DFT results

According to DFT (PBEsol), rhombohedral Y2Sc3N5 [R3m, rhombohedral] has a lowest optical phonon at the zone centre (negative if imaginary) of 44.65 cm⁻¹, a mean electronic relative permittivity of 6.822, a long-wavelength refractive index (mean over directions) of 2.612 and a birefringence (extraordinary less ordinary index) of -0.021.